Simulation summary

With DFT (LDA), we obtain for ScGa2Al2N5 in R3m (at 10 GPa) a hole conductivity effective mass (directional harmonic mean) of 0.671 m_e.
Calculations on cubic Cs₂PbGeI₆ in Fm3̄m (+2% equibiaxial strain in (001)) with vdW-DF-cx yield a hole conductivity effective mass (directional harmonic mean) of 0.080 m_e.
Calculations on w-aluminium nitride (+1% strain applied along the [0001] axis) with DFT-PBE yield a hole conductivity effective mass (directional harmonic mean) of 0.666 m_e.
Calculations on hexagonal ordered W₀.₅Mo₀.₅S₂ in P6̄m2 (+0.5% equibiaxial strain in (0001)) with DFT (LDA) yield a hole conductivity effective mass (directional harmonic mean) of 0.650 m_e.
Calculations on rhombohedral ordered Ga₀.₅Al₀.₅P in R3m (+2% equibiaxial strain in (112̄0)) with PBE+D3(BJ) yield a hole conductivity effective mass (directional harmonic mean) of 0.268 m_e.
With DFT-PBEsol, we obtain for a nanosheet of ordered In₀.₇₅Ga₀.₂₅Se (+2% in-plane biaxial strain) a hole conductivity effective mass (directional harmonic mean) of 3.277 m_e, an E_strain of 5.728 meV/atom and a mean normal membrane stress (tension positive) of 1.367 N/m.
Calculations on Mo2SSe3 in P-3m1 with PBE+D3(BJ) yield a hole conductivity effective mass (directional harmonic mean) of 0.927 m_e.
Calculations on rhombohedral SrLa₂TiO₆ in R32 with LAK yield a hole conductivity effective mass (directional harmonic mean) of 3.703 m_e.
Calculations on rhombohedral ordered In₀.₄Ga₀.₆P in R3m with AM05 yield a hole conductivity effective mass (directional harmonic mean) of 0.215 m_e.
Calculations on BaPbHf2O6 in Amm2 with DFT-PBE yield a hole conductivity effective mass (directional harmonic mean) of 1.618 m_e.
With DFT-PBEsol, we obtain for orthorhombic AgLiTe in Pnma (remark: doubtful) a hole conductivity effective mass (directional harmonic mean) of 0.369 m_e.
Calculations on niningerite (magnesium monosulfide) (biaxially strained by +2% in the (001) plane, cell otherwise fixed) with DFT (LDA) yield a hole conductivity effective mass (directional harmonic mean) of 0.478 m_e, an E_strain of 8.128 meV/atom and an average of the two in-plane principal stresses (tension taken as positive) of 3.664 GPa.
With DFT (LDA), we obtain for rhombohedral Ga₅AlN₆ in R3 (-1.6% equibiaxial strain in (0001)) a hole conductivity effective mass (directional harmonic mean) of 0.518 m_e.
Calculations on AgLi3Se2 in R-3m with DFT (r2SCAN) yield a hole conductivity effective mass (directional harmonic mean) of 0.600 m_e.
With GFN1-xTB (tight binding), we obtain for orthorhombic GaB₃N₃P in Pmm2 (pressurized to 4 GPa) a hole conductivity effective mass (directional harmonic mean) of 0.627 m_e.
With DFT (r2SCAN), we obtain for orthorhombic Y₂NBr₃ in Ibam a hole conductivity effective mass (directional harmonic mean) of 0.666 m_e.